Calculated properties

| Formula | Symmetry | Case | Functional | Remark | Total-energy difference E − E_Pm-3m [meV/atom] |
|---|---|---|---|---|---|
| cubic BaTiO3 | Pm-3m | input space group Pmmm, No. 47 | r2SCAN | - | 0.00 |
| beta-Sn | I4_1/amd | - | LDA | doubtful | -50.17 |
| hexagonal YAlO3 | P6_3/mmc | - | LDA | - | 0.47 |
| Si | Cmcm | - | LDA | - | -7.17 |
| cubic perovskite PbTiO3 | - | input space group Pmmm, No. 47 | TPSS | - | 0.00 |
| PbHfO3 | P4mm | - | PBE | - | -25.10 |
| tetragonal SrZrO3 | I4/mcm | - | MACE-MPA-0 (machine-learned potential) | - | -42.87 |